Calculated properties

Q: What does DFT (r2SCAN) give for Al_Si near the SiO2/Al0.25Ga0.75N polar-face interfaces (1.3 Å into the amorphous SiO2 from interface 2, the N face, (000-1), of Al0.25Ga0.75N against SiO2, at a site bonded to 1 N + 3 O) (remark: one site in one model; the same calculation in HSE06 missed its lab check)?
A: The Fermi level position above the Al0.25Ga0.75N VBM where the stable charge state changes between 0 and -1 is 0.36 eV.

Task: estimate the TASK result for a Ga dangling bond (backed by three N) with added NH2 near the interface of Al2O3 on Al0.25Ga0.75N(0001) (0.8 Å into the Al0.25Ga0.75N from interface 1, the Ga face, (0001), of Al0.25Ga0.75N against Al2O3) (remark: one site in one model; one charge is only metastable; the glass itself may hold the carrier; a lower structure may be missing; the passivant also bonds to other atoms; its depth differs with its charge; the same calculation in HSE06 missed its lab check).
Answer: Fermi level position above the Al0.25Ga0.75N VBM where the stable charge state changes between +2 and +1 -0.22 eV and Fermi level position above the Al0.25Ga0.75N VBM where the stable charge state changes between +2 and 0 -0.09 eV

Q: What does HISS give for a Ga dangling bond (backed by three N) with Si in place of the Ga near the interface of Si3N4 on the polar faces of Al0.25Ga0.75N (0.6 Å into the Al0.25Ga0.75N from interface 1, the metal face, (0001), of Al0.25Ga0.75N against Si3N4) (remark: one site in one model; the same calculation in HSE06 missed its lab check)?
A: The Fermi level position above the Al0.25Ga0.75N VBM where the stable charge state changes between +1 and 0 is 3.18 eV.

Task: estimate the hybrid DFT (HSE06) result for Ga vacancy (V_Ga) near the heterojunction of pseudomorphic Al0.25Ga0.75N with GaN(0001) (1.6 Å into the Al0.25Ga0.75N from interface 1, the Ga face, (0001), of GaN against Al0.25Ga0.75N, at a site bonded to 4 N) (remark: one site in one model; this method missed its lab check).
Answer: Fermi level position above the Al0.25Ga0.75N VBM where the stable charge state changes between -1 and -2 1.93 eV, (-1/-2) charge transition level below the CBM of Al0.25Ga0.75N 1.78 eV, Fermi level position above the GaN VBM where the stable charge state changes between -2 and -3 2.23 eV, (-2/-3) charge transition level below the CBM of GaN 0.98 eV, Fermi level position above the Al0.25Ga0.75N VBM where the stable charge state changes between -2 and -3 2.43 eV and (-2/-3) charge transition level below the CBM of Al0.25Ga0.75N 1.29 eV